{"compound": "ordered Cd0.2Zn0.8Se", "space_group": "I-4m2", "system": "using the PbZn4Se5 cell parameters", "method": "r2SCAN meta-GGA", "effective mass of electrons [mₑ]": 0.11}
{"compound": "C6H9N5Pd", "space_group": "P-1", "system": "8 GPa", "method": "r²SCAN+D3(BJ)", "remark": "doubtful", "effective mass of electrons [mₑ]": 3.82}
{"compound": "LiIn2Se3I", "space_group": "Cm", "method": "rSCAN", "effective mass of electrons [mₑ]": 0.24}
{"compound": "BiInCl6", "space_group": "R-3", "method": "r2SCAN meta-GGA", "effective mass of electrons [mₑ]": 0.88}